DFT results

TaVO4 (Cmc21, #36) by r2SCAN (remark: doubtful) -> hole effective mass (harmonic mean over directions) 8.730 m_e
GaAlN2 (P3m1), -0.5% biaxial strain in the (0001) plane by PBEsol -> cell length a 3.132 Å, unit cell dimension c 10.21 Å, calculated density 4.774 g/cm^3, average nearest-neighbor distance 1.908 Å, minimum first-shell coordination distance d_min of Ga 1.925 Å, longest center-to-vertex distance in the Ga coordination polyhedron 1.962 Å